First-principles data

Crystal; Symmetry; System; Method; Remark; Result
regular Si-Si bond with added H and F near the interface of SiO2 on Si(001) (model 3); -; 1.6 Å from interface 1 on the Si side; HISS; "one site in one model; shallow levels aren't counted; its depth differs with its charge"; charge state stable for all Fermi levels in the Si band gap 0.00 e
cubic Y2O3; Ia-3; Cu on Y's site, on the Y site with 6 O neighbours at a mean 2.28 Å, net spin 2 μB at charge 0 and 1 μB at charge -1, in a metastable form at charge 0; DD-r2SCAN; such values missed their lab check; 0 K emission peak width (FWHM) for capture of a CBM electron by the 0 charge state 0.56 eV
a parallel bilayer of GaSe-type GaTe sliding from AbbA BccB to AbbA CaaC stacking; -; sites lettered from the bottom, anions in capitals; DFT-LDA; the same calculation in r2SCAN+rVV10 missed its lab check; shear DW width (FK model) 3.65 nm
O vacancy with added H near the interface of Al2O3 on In0.5Ga0.5As(001) terminated by As; -; 1.8 Å into amorphous Al2O3 from interface 1, the upper As-terminated In0.5Ga0.5As(001) face against Al2O3; HSE06 hybrid DFT; "one site in one model; this method missed its lab check"; 27Al isotropic hyperfine interaction at the main spin-bearing atom, charge state 0 515.6 MHz
α-WB; I41/amd; (001) top surface, current along [100], single crystal with fully diffuse surfaces; r2SCAN + a Boltzmann size-effect model; "not checked against measurements; its bulk resistivity comes from a calculation that missed its lab check"; "thin-film resistivity at 295 K and 5 nm thickness 20.1 μΩ-cm; thin-film resistivity at 295 K and 10 nm thickness 16.8 μΩ-cm; thin-film resistivity at 295 K and 20 nm thickness 14.9 μΩ-cm"
gaseous AlMe2(NH2); -; name: amidodimethylaluminium; binary-encounter-Bethe (BEB) theory on G0W0 levels//ωB97X-D3(BJ); this method missed its lab check; total electron ionization (EI) cross-section maximum 12.6 Å²
vacuum-separated Hf0.5Zr0.5O2 (101) slab containing 8 cation planes and constructed from the non-centrosymmetric orthorhombic structure (space group Pca2_1); -; polar axis along c, alternating Hf and Zr planes, 1 NH3 adsorbed per 37 Å² surface cell on each side; one-shot HSE06 on r2SCAN+rVV10 orbitals and geometries; "not checked against measurements; the bare film is only metastable; it may have no barrier to the lower form; sensitive to the arrangement of H; only metastable"; ionisation energy minus that of the adsorbate-free film (taken from the bulk valence band edge, mean of both sides) -0.18 eV
alpha-Al2O3; R-3c; Ca on Al's site next to a vacancy of O, charge -1, atom: Al with 5 O at 1.85 to 2.02 Å, 1.8 Å from the defect; r2SCAN meta-GGA; the vacancy's electrons may be shared out unevenly; "ground-state partial charge on aluminum from Bader analysis 1.38 e; change in Al Bader charge relative to the perfect crystal -1.13 e"
(La, Nb):HfO2, antipolar orthorhombic Pbca, La/(all cations) = 6.25%, Nb/(all cations) = 6.25%; -; epitaxially strained to the (001) plane of the polar phase at -2% biaxial strain, in its own lowest-energy orientation, single Hf28La2Nb2O64 SQS; HSE06 on r2SCAN+rVV10 geometries; not checked against measurements; calculated electronic band gap (counting any defect levels) 4.50 eV
diffusion of the Mo vacancy along the coincidence interface of tetragonal MoSi2(110) with Ti-terminated TiN(111); -; lattices matched 4:9 by surface cells, in-plane rotation 0.1°, TiN lattice strained to fit by 0.9% and 0.6%; r2SCAN meta-GGA; "this method missed its lab check; an idealized interface"; "Em along [-111] 4.21 eV; Em (in-plane, ⊥ [-111]) 4.21 eV; lowest activation energy for migration along the boundary minus that in the bulk -1.70 eV; migration barrier in the easiest direction minus the bulk's, plus the segregation energy -3.69 eV"
a-Ga-Zn-O (cation ratio Ga:Zn = 2:1); -; "O atom (bonded to 3 Ga; 3.03 Å from the defect) at an O vacancy holding one H (charge +1; as H on metal; the missing O was bonded to 2 Ga and 1 Zn; nearest metals Ga at 1.7 Å, Zn at 3.0 Å, Ga at 3.0 Å, Ga at 3.2 Å and Ga at 3.5 Å)"; r2SCAN meta-GGA; "not checked against measurements; a learned potential made the glass; includes a lasting rearrangement of the glass; without the cell's charged background, about 0.2 eV higher per unit of positive charge; with the core hole its sign may differ"; "O 1s BE shift (initial state only) vs. mean O BE of the defect-free film -0.14 eV; ΔEB(O 1s, initial state) with respect to the same site in the defect-free cell -0.12 eV"
H_i in a-In-Ga-Zn-O (In:Ga:Zn = 3:1:2); -; independent structural model 3 with 168 atoms; HISS + transition-state theory with r2SCAN prefactors; "a learned potential made the glass; the activation energy is too high, to judge by measurements; corrected for the glass's own relaxation"; log10 of the diffusion pre-exponential factor D0 in cm²/s, charge state +1, 100 to 400 °C -0.7